Calculated properties

Compound, Space group, Method, Number density of carriers of each sign without doping at 600 K [cm⁻³], Number density of carriers of each sign without doping at 900 K [cm⁻³]
Tl2Te3, C2/c, HSE06+SOC, 6e+16, 1.4e+18